[rev-vdW-DF2] α-quartz SiO2(0001) with 9.7 geminal silanols per nm², ordered monolayer of the aminosilane C8H21NSi (O-H* + R-SiMe2(NMe2) → O-SiMe2R* + HNMe2, R = butyl), 3.25 molecules per nm², 2 per cell (remark: this kind of calculation missed its lab check; such tilts were far too large): mean tilt of the tails from the surface normal = 22.5 degrees